Computed values

Task: estimate the PBEsol result for a slab model of the (001) surface of Fe2MoB4 (~12 Å thick, outermost Fe replaced by V).
Answer: net magnetic moment μ 0.28 μ_B/atom

Q: What does vdW-DF give for a two-dimensional crystal of 1T-CrTe2 (P-3m1) (4-layer stack)?
A: The net magnetic moment μ is 0.82 μ_B/atom.

Task: estimate the PBEsol result for the (11-20) face of NiPd (R-3m) (slab thickness = 6.7 Å).
Answer: net magnetic moment μ 0.54 μ_B/atom

Task: estimate the PBEsol result for a slab model of the (001) surface of Ti3O5 (~10 Å thick, outermost Ti replaced by V).
Answer: net magnetic moment μ 0.32 μ_B/atom

Task: estimate the PBE result for the (110) face of L21 SnCo2V (slab thickness = 6.4 Å).
Answer: net magnetic moment μ 0.35 μ_B/atom

Q: What does PBEsol give for NiCoSi2 (Pmm2)?
A: The net magnetic moment μ is 0.07 μ_B/atom.

Task: estimate the PBEsol result for the (110) face of AlNiPdMn (P4mm) (slab thickness = 8.3 Å).
Answer: net magnetic moment μ 1.10 μ_B/atom

Task: estimate the PBE+D3(BJ) result for a sheet of CrSiTe3 (R-3) (2 layers).
Answer: net magnetic moment μ 0.60 μ_B/atom

Task: estimate the PBEsol result for CoMg2 (P6222).
Answer: net magnetic moment μ 0.33 μ_B/atom

Task: estimate the PBEsol result for Ni5Gd (P6/mmm).
Answer: net magnetic moment μ 1.37 μ_B/atom
In the lab, it shows a saturation moment per atom of 1.02 μB (CaCu5 type).

Task: estimate the LDA result for the (110) face of face-centered cubic Co (slab thickness = 7.5 Å).
Answer: net magnetic moment μ 1.68 μ_B/atom

Q: What does PBEsol give for the (101) face of Fe2B (I4/mcm) (slab thickness = 8.0 Å)?
A: The net magnetic moment μ is 1.25 μ_B/atom.